DFT results

[r²SCAN] C4H9N5 in C2/c, -0.5% biaxial strain parallel to (001) (remark: doubtful): hole eff. mass (directional harmonic avg.) = 4.096 m0
[r²SCAN] AgPt in R-3m, +1% biaxial strain parallel to (0001): volume per atom = 16 Å³ per atom
[r²SCAN] LaPb2Ru2Sr in P4mm (remark: doubtful: the average over energy may be far from the value at the Fermi level itself, and can even change the other way): mean density of states in a window of roughly ±0.2 eV centred on EF = 0.734 states/eV per atom
[r2SCAN+D3(BJ)] C8H5ClN4 in P-1, +1% biaxial strain parallel to (001): hole eff. mass (directional harmonic avg.) = 2.208 m0, E(ε) − E(0) = 0.123 meV per atom, avg. in-plane stress (+ = tension) = 0.233 GPa
[r²SCAN] AgCdSr2 in P2_1/m: enthalpy of formation = -0.3 eV per atom
[HSE] Ba5Zn6 in P-6m2: lowest zone-centre optic mode frequency (negative when imaginary) = 40.55 cm^-1
[r²SCAN] PtSiS in Pca21: volume per atom = 16 Å³ per atom
[PET-MAD-S 1.6 (machine-learned potential)] Mg4S2SeTe in I-42m: elastic modulus C44 = 26.81 GPa, ν_VRH = 0.329, longitudinal wave velocity of the polycrystalline aggregate = 5.017 km s⁻¹, transverse acoustic velocity vT in polycrystalline form = 2.531 km s⁻¹, θD from elastic constants = 284.9 K
[r²SCAN] RhRu in P-3m1, +1% [11-20] uniaxial strain: volume per atom = 14 Å³ per atom
[GGA-PBEsol] Na4O5U in I4/m: static dielectric constant ε0 = 11
[MVS] MgLaNi2Sn2 in P-3m1: mean density of states in a window of roughly ±0.2 eV centred on EF = 0.591 states/eV per atom
[r²SCAN] GaLi2MnSe4 in P2/m: enthalpy of formation = -1.0 eV per atom
[HSE] Al4Ga2InSb10Sc3 in C2: theoretical density = 4.493 g/cm^3, average nearest-neighbor distance = 2.721 angstrom, cell parameter a = 6.254 angstrom, cell parameter along the b axis = 32.40 angstrom, lattice parameter c = 6.255 angstrom, conventional unit-cell parameter β = 90.02 degrees
[LDA] GdKS2 in R-3m: largest single-site spin moment (m_max) = 6.910 Bohr magnetons
[r²SCAN] NaLi5S6 in R32: volume per atom = 18 Å³ per atom
[SevenNet-0 (machine-learned potential)] AsOS in I4/mmm: volume per atom = 15 Å³ per atom
[HSE] Bi2Lu3P in P-3m1, ε_biax = -2.25% in the (0001) plane, all other strains zero: mean density of states in a window of roughly ±0.2 eV centred on EF = 0.165 states/eV per atom
[WC] AlCo3Ga2 in P4/mmm: mean density of states in a window of roughly ±0.4 eV centred on EF = 0.590 states/eV per atom
[PET-OMat-S (machine-learned potential)] VCo6Ge6 in P6/mmm: bulk modulus = 170 GPa
[PET-OMat-S (machine-learned potential)] HfIrMnRh in P-42m: enthalpy of formation = -0.6 eV per atom
[PET-OMat-S (machine-learned potential)] AlIn5N4Sb2 in Pmm2 (remark: without LO-TO splitting): top zone-centre optical mode = 712 cm^-1
[PET-OMat-S (machine-learned potential)] CrNi6Y in P4/mmm (remark: without LO-TO splitting): top zone-centre optical mode = 274 cm^-1
[SOGGA] Au4Ag in I4/m: mean density of states in a window of roughly ±0.2 eV centred on EF = 0.273 states/eV per atom
[vdW-DF-cx] InPd2Zn in P4/mmm: volume per atom = 16 Å³ per atom